Calculated properties

| formula | case | theory | remark | piezoelectric coefficient d33 [pm/V] | piezoelectric coefficient d31 [pm/V] | piezoelectric coefficient d15 [pm/V] | d33,f with in-plane substrate clamping, along c [pm/V] |
|---|---|---|---|---|---|---|---|
| indium-doped wurtzite Al0.83Sc0.17N (16.7% of cation sites) | stress-free, one quasi-random Al32Sc8In8N48 cell, single domain | DFT-HSE06 | the same calculation in r2SCAN+rVV10 missed its lab check | 9.3 | -3.8 | -3.5 | 6.04 |